The band of the skeletal bend at C bonded to three C and Hf (mixed with the skeletal bend at CH bonded to two C and Hf; the higher in wavenumber of 2 such; 3 modes per cell) at the reacting site after the step N-H* + Hf(MeCp)2Me(OMe) → N-Hf(MeCp)2(OMe)* + CH4 on β-Si3N4(0001) with 6.0 NH2 and 6.0 NH per nm² (1.5 nm² cell) was studied in r2SCAN+rVV10 (remark: such values missed their lab check in r2SCAN+rVV10; the product may have lower forms), where its intensity-weighted average harmonic wavenumber equals 637 cm⁻¹ and its vibrational wavenumber in the harmonic approximation with hydrogen exchanged for deuterium equals 567 cm⁻¹.
Within DFT-r2SCAN, a Ga atom (bonded to 4 O; 3.78 Å from the defect) at an O vacancy (charge 0; the missing O was bonded to 1 Ga and 2 Zn; nearest metals Ga at 1.4 Å, Zn at 1.5 Å, Zn at 1.8 Å, Ga at 3.3 Å and Ga at 3.4 Å) in amorphous Ga-Zn oxide (Ga:Zn = 1:1) (remark: not checked against measurements; a learned potential made the glass; with the core hole its sign may differ) is found to have a ΔEB(Ga 1s, initial state) with respect to the pristine-film Ga average of 0.27 eV and an initial-state Ga 1s core-level binding energy shift relative to the same atom in the defect-free structure of -0.16 eV.
A metal with a share of the trapped electrons at interstitial H (charge -1; with two electrons trapped on metals) in In-Ga-Zn oxide (amorphous, 1:2:1 metal atomic ratio) was studied in r2SCAN ΔSCF (remark: not checked against measurements; a learned potential made the glass; without the cell's charged background, about 0.2 eV higher per unit of positive charge; some sites may ionize in a larger cell; some sites include a lasting rearrangement of the glass; most sites are probably less stable than at charge +1), where its Zn 2p BE shift vs. the defect-free film's Zn mean (average of 10 Zn sites) equals -0.22 eV, its lowest Zn 2p chemical shift from the mean zinc binding energy in the defect-free film (10 sites where the atom is zinc) equals -0.60 eV and its Zn 2p BE shift vs. the defect-free film's Zn mean (highest of 10 sites occupied by Zn) equals 0.19 eV.
Within r2SCAN+rVV10, the etch step (*Ge)SiHF2 → *GeF + SiHF(g) (SiHF leaving) on H-Ge(111) surface with each top Ge atom singly terminated (1.25 nm² cell) (remark: its k-points omit Γ, so the gap may be too wide; the saddle covers only part of the step; the saddle may be that of another motion) is found to have a calculated electronic band gap of the thin slab in the transition structure, with surface states included of 1.09 eV.